Calculated properties

Compound & System & Functional & Remark & Result \\
\hline
non-crystalline InGaZnO4 formed by cooling at 3 kelvin per picosecond & O atom (neighbours Ga at 1.85 Å (which has 4 O), Ga at 1.88 Å (4 O), Ga at 1.89 Å (4 O)), melt-quench model no. 5, without defects, 1 eV smearing, energy calibration from the experimental ZnO peak position & LAK with a full core hole on r²SCAN geometries & not checked against measurements; a learned potential made the glass & O K-edge absorption cross section at the 1st of 2 peaks 0.94 Mb; σ_peak (O K-edge, 2nd of 2 peaks) 1.15 Mb \\
amorphous In-Ga mixed oxide with a molar In-to-Ga ratio of 2:1 & O atom (neighbours In at 2.08 Å (which has 5 O), In at 2.15 Å (5 O), In at 2.15 Å (5 O), In at 2.42 Å (6 O)), melt-quench model no. 1, without defects, 1 eV smearing, energy calibration from the experimental ZnO peak position & r²SCAN with a full core hole & not checked against measurements; a learned potential made the glass & O K-edge absorption cross section at the 1st of 3 peaks 1.27 Mb; σ_peak (O K-edge, 2nd of 3 peaks) 0.72 Mb; O K-edge XANES peak cross-section (peak 3 of 3) 0.39 Mb \\
amorphous Ga-Zn mixed oxide with a molar Ga-to-Zn ratio of 5:1 & O atom (of a hydroxyl; neighbours Ga at 1.90 Å (which has 4 O), Zn at 1.97 Å (4 O); H at 1.032 Å; 1.03 Å from the defect) at interstitial H (charge +1; as a hydroxyl; nearest metals Ga at 2.3 Å, Zn at 2.3 Å, Ga at 2.7 Å, Ga at 3.0 Å and Ga at 3.6 Å), 1 eV smearing, energy calibration from the experimental ZnO peak position & r²SCAN with half a core hole & not checked against measurements; a learned potential made the glass & O K-edge absorption cross section at the 1st of 4 peaks 1.01 Mb; σ_peak (O K-edge, 2nd of 4 peaks) 0.97 Mb; O K-edge XANES peak cross-section (peak 3 of 4) 1.31 Mb; σ_abs at the 4th of 4 O K-edge maxima 0.65 Mb \\